DFT results

## amorphous InGaZnO4 with a low mass density of 4.75 g cm⁻³, 96 O atoms, defect-free quenched configuration #3
r²SCAN results
remark: not checked against measurements; a learned potential made the glass
mean initial-state O 1s binding-energy shift (of the 4 bonded to 1 In and 2 Zn, relative to the mean of all): -0.43 eV
mean initial-state O 1s binding-energy shift (of the 4 bonded to 1 In and 3 Zn, relative to the mean of all): -0.34 eV